Computed values

NbVRe2 (Fm-3m) by r2SCAN+SOC → formation energy from the elements -0.3 eV per atom
ordered Ba2In1.5Ga1.5Si (Imm2) by r2SCAN → formation energy from the elements -0.5 eV per atom